Simulation summary

β-Si3N4 [P63/m], Ti on Si's site next to a vacancy of N, on the N site with 3 Si neighbours at a mean 1.74 Å, net spin 1 μB at charge -2 and 2 μB at charge -3 | DFT-r2SCAN (remark: the spin is unsure; such values missed their lab check) | Franck–Condon shift d_FC in charge state -2, from the geometry of charge state -3: 0.69 eV | S (q = -2, from the q = -3 geometry): 12 | effective mode energy in charge state -2, one-dimensional -2/-3 configuration coordinate: 49 meV | Franck–Condon shift d_FC in charge state -3, from the geometry of charge state -2: 0.63 eV | S (q = -3, from the q = -2 geometry): 11 | effective mode energy in charge state -3, one-dimensional -2/-3 configuration coordinate: 47 meV
a-In-Ta-O (In:Ta = 5:1) containing an H_i defect, averaged over sites, Fermi level at E_C, chemical potential from ½H2 | DD-PBE0 (remark: a learned potential made the glass; not checked against measurements; single trapped electrons weren't searched, and may be lower in hybrids) | defect formation energy, q = +1: -0.33 eV | defect formation energy for q = -1, with only the hydride counted at q = -1: 0.75 eV
SiO2-on-GaN heterostructure with (1-100) substrate orientation, O vacancy (charge 0; 5.5 Å into the amorphous SiO2 from the interface; nearest its centre are Si at 1.3 Å, Si at 1.4 Å and O at 2.2 Å) in a stack | PBEsol on HSE06 geometries (remark: atoms' shifts narrowly missed their lab check; one small model of the interface) | defect-induced Si 2p BE shift in the initial-state approximation (one atom, 1.3 Å from the defect center): -0.01 eV | defect-induced Si 2p BE shift in the initial-state approximation (one atom, 1.4 Å from the defect center): 0.00 eV | defect-induced O 1s BE shift in the initial-state approximation (one atom, 2.2 Å from the defect center): 0.20 eV | defect-induced O 1s BE shift in the initial-state approximation (one atom, 2.3 Å from the defect center): 0.07 eV | defect-induced O 1s core-level binding energy shift (initial-state approximation, mean of 2 atoms at 2.4 Å from the defect centre): 0.07 eV | defect-induced O 1s BE shift in the initial-state approximation (one atom, 2.5 Å from the defect center): 0.05 eV
AuAl2 [Fm-3m], V_Au–Br complex, relative to the defect-free crystal, Br adjacent to 8 Al, HBr as Br source and H2 as by-product, pure Au as reservoir for the removed Au | DFT-r2SCAN (remark: not checked against measurements) | solution energy without ZPE correction: 3.33 eV | zero-point-corrected energy of solution ΔE_sol: 3.31 eV
hexagonal La2O3 [P-3m1], yttrium–zirconium defect pair (Y_{La}–Zr_{La}), q = +1, 4-fold coordinated O site, host O–La bond lengths 2.37–2.45 Å | DFT-r2SCAN | Bader charge on a single O atom at 1.3 Å from the defect centre: -1.37 e | O Bader charge averaged over 2 atoms located 2.2 Å from the center of the defect: -1.38 e | O Bader charge averaged over 2 atoms located 2.6 Å from the center of the defect: -1.43 e | Bader charge on a single O atom at 2.9 Å from the defect centre: -1.36 e | Bader charge on a single La atom at 3.1 Å from the defect centre: 2.09 e | Bader charge on a single O atom at 3.1 Å from the defect centre: -1.42 e
reaction Ru(PF3)2* → Ru(PF3)* + PF3* on Ru/Si-terminated CsCl-type RuSi(110) precovered with 6.2 P per nm², simulation cell of 0.97 nm² in the surface plane | harmonic transition-state theory on r2SCAN+rVV10//rev-vdW-DF2 (remark: the same calculation in rev-vdW-DF2 missed its lab check on clean surfaces' barriers; the surface itself rearranges; the layer rearranges into a higher form than its reference, and a lower one may exist) | log10 of the forward rate constant in s⁻¹ at 200 °C: -0.4 | log10 of the forward rate constant in s⁻¹ at 300 °C: 2.1 | log10 of the forward rate constant in s⁻¹ at 400 °C: 3.9 | base-10 logarithm of the per-site reverse rate constant in s⁻¹ at 300 °C and unit coverages: 4.5
Si(110), with one H on each top Si atom, etch step H2O2(g) → H2O (near the surface, with no covalent bond to it) + O (on the site's own Si and its neighbour Si), with the surface's Si-Si (the named bond) parted (the first reaction of H2O2 near the Si-Si chain bond of (*Si)(*SiH)2SiF), 1.25 nm² cell | transition-state theory on r2SCAN+rVV10 (remark: this method missed its lab check on barriers; another bond may react more easily) | log10 of the reaction rate per free site in s⁻¹ from the gas phase at 1 Torr and 25 °C: -2.9 | log10 of the reaction rate per free site in s⁻¹ from the gas phase at 1 Torr and 250 °C: -0.7 | log10 of the reaction rate per free site in s⁻¹ from the gas phase at 1 Torr and 600 °C: 0.7 | log₁₀ of the surface reaction rate constant k (s⁻¹) from the adsorbed state at 25 °C: 2.7 | log₁₀ of the surface reaction rate constant k (s⁻¹) from the adsorbed state at 250 °C: 6.7 | log₁₀ of the surface reaction rate constant k (s⁻¹) from the adsorbed state at 600 °C: 8.8
an extra Br atom in amorphous Ru50Ta50, in one cell, at the most stable site, with nearby atoms Ru 2.56, Ta 2.60, Ta 2.66, Ta 2.69, Ru 2.80, Ru 2.84, Ta 2.84, Ta 3.06 Å away, without zero-point energy | RPBE on rescaled r2SCAN geometries (remark: not checked against measurements; a most stable site has a host atom moved to another place, and a lower one may have been missed; a learned potential made the glass) | solution energy E_s per dissolved atom at the energetically preferred site, from Br2 gas: 2.17 eV